Substitutional Sn complexed with C in an interstitial position in Si (charge -1, spin 1/2, about Cs symmetry, nucleus: Si with 4 Si at 2.33 to 2.36 Å, 3.72 Å from the atom with the most spin, mean of 2 alike) was studied in r²SCAN on HSE06 geometries (remark: probably depends on the cell's size), where its ∫(ρ↑ − ρ↓) dV over the atom's Voronoi cell equals 0.027 electrons.